Crystal & Case & Method & Remark & Result \\
\hline
amorphous indium zinc oxide with an atomic In:Zn ratio of 1:3 & O atom (bonded to 2 In and 2 Zn; 3.39 Å from the defect) at interstitial H (charge +1; as a hydroxyl; nearest metals Zn at 2.4 Å, Zn at 2.5 Å, In at 2.6 Å, In at 2.7 Å and In at 2.7 Å) & DFT-r2SCAN & such values missed their lab check; a learned potential made the glass & oxygen-17 quadrupolar coupling C_Q 2.67 MHz; electric field gradient asymmetry parameter 0.48 \\
amorphous indium gallium oxide with an atomic In:Ga ratio of 1:2 & O atom (bonded to 1 In and 2 Ga; 2.68 Å from the defect) at interstitial H (charge -1; as H on metal; nearest metals Ga at 1.6 Å, Ga at 2.2 Å, Ga at 2.6 Å, In at 2.8 Å and Ga at 3.1 Å) & HSE06 on r²SCAN geometries & such values missed their lab check; a learned potential made the glass; usually not the lowest form at this charge & oxygen-17 quadrupolar coupling C_Q 5.32 MHz \\
amorphous indium gallium oxide with an atomic In:Ga ratio of 2:1 & O atom (bonded to 2 In and 2 Ga; 2.38 Å from the defect) at interstitial H (charge -1; as H on metal; nearest metals Ga at 1.7 Å, In at 2.2 Å, In at 2.8 Å, Ga at 2.9 Å and Ga at 3.1 Å) & DFT-r2SCAN & such values missed their lab check; a learned potential made the glass; the structure isn't a minimum in HSE06; usually not the lowest form at this charge & oxygen-17 quadrupolar coupling C_Q -2.82 MHz; electric field gradient asymmetry parameter 0.69 \\
amorphous indium gallium oxide with an atomic In:Ga ratio of 1:1 & O atom (neighbours Ga at 1.89 Å (which has 4 O), Ga at 1.93 Å (4 O), Ga at 1.97 Å (5 O); 2.45 Å from the defect) at an O vacancy holding two H (charge 0; as two H on metals; the missing O was bonded to 3 Ga; nearest metals Ga at 1.6 Å, Ga at 2.1 Å, Ga at 2.4 Å, In at 3.3 Å and Ga at 3.4 Å) & HSE06 on r²SCAN geometries & such values missed their lab check; a learned potential made the glass; includes a lasting rearrangement of the glass & oxygen-17 quadrupolar coupling C_Q 5.09 MHz; electric field gradient asymmetry parameter 0.54 \\
amorphous indium zinc oxide with an atomic In:Zn ratio of 2:1 & O atom (bonded to 2 In and 2 Zn; to 1 In and 3 Zn without the defect; 3.07 Å from the defect) at interstitial H (charge -1; as a hydroxyl; nearest metals Zn at 2.5 Å, Zn at 2.7 Å, In at 2.7 Å, In at 3.0 Å and In at 3.0 Å) & DFT-r2SCAN & such values missed their lab check; a learned potential made the glass; the structure isn't a minimum in HSE06; it may ionize in a larger cell; metals trap two of the electrons, and in HSE06 such forms are almost never as stable as charge +1; includes a lasting rearrangement of the glass & oxygen-17 quadrupolar coupling C_Q -1.98 MHz; electric field gradient asymmetry parameter 0.69 \\
amorphous gallium zinc oxide with an atomic Ga:Zn ratio of 5:1 & O atom (neighbours Ga at 1.80 Å (which has 4 O), Ga at 1.82 Å (5 O), Zn at 2.09 Å (5 O); 3.04 Å from the defect) at an O vacancy (charge +2; the missing O was bonded to 3 Ga; nearest metals Ga at 2.6 Å, Ga at 2.7 Å, Ga at 2.8 Å, Ga at 3.0 Å and Ga at 3.4 Å) & HSE06 on r²SCAN geometries & such values missed their lab check; a learned potential made the glass & oxygen-17 quadrupolar coupling C_Q 5.06 MHz; electric field gradient asymmetry parameter 0.89 \\
amorphous oxide with a metal composition of In:Ga:Zn = 2:3:1 & O atom (bonded to 2 Ga and 1 Zn at 1.85 to 2.01 Å), defect-free, quenched sample 5 & r²SCAN with semicore states & such values missed their lab check; a learned potential made the glass & oxygen-17 quadrupolar coupling C_Q 6.08 MHz \\
amorphous Ga2O3 (a-Ga2O3) & O atom (bonded to 3 Ga; 2.78 Å from the defect) at an O vacancy holding two H (charge +2; as one H on metal and a hydroxyl; the missing O was bonded to 3 Ga; nearest metals Ga at 1.9 Å, Ga at 2.3 Å, Ga at 2.5 Å, Ga at 2.7 Å and Ga at 2.9 Å) & HSE06 on r²SCAN geometries & such values missed their lab check; a learned potential made the glass & oxygen-17 quadrupolar coupling C_Q 3.81 MHz \\
amorphous indium gallium oxide with an atomic In:Ga ratio of 1:5 & O atom (of a hydroxyl; neighbours Ga at 1.95 Å (which has 4 O), In at 2.23 Å (6 O); H at 0.982 Å; 0.98 Å from the defect) at an O vacancy holding two H (charge +2; as one H on metal and a hydroxyl; the missing O was bonded to 1 In and 2 Ga; nearest metals Ga at 1.8 Å, Ga at 1.9 Å, In at 2.3 Å, Ga at 3.1 Å and Ga at 3.3 Å) & DFT-r2SCAN & such values missed their lab check; a learned potential made the glass; the sign means little, as η is near 1 & oxygen-17 quadrupolar coupling C_Q 5.59 MHz; electric field gradient asymmetry parameter 0.85 \\
amorphous In-Ga-Zn oxide (In:Ga:Zn = 5:1:3) & O atom (bonded to 2 Ga and 2 Zn; 2.64 Å from the defect) at interstitial H (charge -1; as H on metal; nearest metals Zn at 1.7 Å, Zn at 1.9 Å, In at 2.3 Å, Ga at 2.4 Å and Zn at 3.1 Å) & LAK on r²SCAN geometries & such values missed their lab check; a learned potential made the glass; usually not the lowest form at this charge & oxygen-17 quadrupolar coupling C_Q 2.80 MHz \\
amorphous oxide with a metal composition of In:Ga:Zn = 3:2:1 & O atom (bonded to 3 In and 1 Zn; 2.54 Å from the defect) at interstitial H (charge -1; as a hydroxyl; nearest metals In at 2.4 Å, Zn at 2.4 Å, In at 2.5 Å, Ga at 2.6 Å and In at 3.1 Å) & HSE06 on r²SCAN geometries & such values missed their lab check; a learned potential made the glass; metals trap two of the electrons, and in HSE06 such forms are almost never as stable as charge +1 & oxygen-17 quadrupolar coupling C_Q 1.95 MHz \\
amorphous gallium zinc oxide with an atomic Ga:Zn ratio of 1:2 & O atom (bonded to 4 Zn; 2.93 Å from the defect) at interstitial H (charge -1; as H on metal; nearest metals Zn at 1.7 Å, Zn at 1.8 Å, Zn at 2.7 Å, Zn at 3.0 Å and Zn at 3.3 Å) & HSE06 on r²SCAN geometries & such values missed their lab check; a learned potential made the glass; usually not the lowest form at this charge; includes a lasting rearrangement of the glass & oxygen-17 quadrupolar coupling C_Q 1.92 MHz \\